First-principles data

## β-CrPO4 (Cmcm), no spin
HSE06 results
computed bandgap: 0.0 eV

## Ti4Cu5Pt (P3m1, trigonal)
HSE06 results
computed bandgap: 0.0 eV

## CdNaF3 (R3c, rhombohedral)
HSE06 results
computed bandgap: 5.5 eV

## Mn2AgSbTe4 (I-42m, tetragonal)
PBEsol results
remark: not the ground state
computed bandgap: 0.0 eV

## Sc5SeS4 (Immm, orthorhombic)
OFR2 results
computed bandgap: 0.0 eV

## Na2NiO2 (Immm), -1.5% biaxial strain in the (100) plane, other dimensions held
r2SCAN results
computed bandgap: 1.2 eV

## RhNaAs (P213, cubic), lattice parameters set to SrRhAs values
HSE06 results
computed bandgap: 0.0 eV

## KSbI4 (C2/m), +1.5% biaxial strain in the (100) plane, other dimensions held
DD-RSH-CAM results
computed bandgap: 2.5 eV